Computed values

Within PET-OMAD-S (machine-learned potential), Mg2CdZnTe4 (Amm2, no. 38) is found to have an atomic volume of 32.2 Å3/atom.
Within WC, AuBiS2 (R-3m) (+0.75% biaxial strain in the (0001) plane) is found to have an E_strain of 0.435 meV/atom and a mean in-plane stress σ∥ (positive = tensile) of 0.315 GPa.
MnPtAg (I4mm) was studied in MACE-MPA-0 (machine-learned potential) (remark: doubtful: the cell is unstable against strain in DFT), where its elastic modulus C11 equals 113.8 GPa, its elastic modulus C12 equals 129.1 GPa, its elastic modulus C13 equals 107.1 GPa, its elastic modulus C33 equals 131.7 GPa and its elastic modulus C44 equals 74.61 GPa.
InGeSn4Te6 (C2/m) was studied in r²SCAN, where its avg. distance from In to its 6 NNs equals 3.138 angstrom and its avg. distance from Ge to its 6 NNs equals 3.046 angstrom.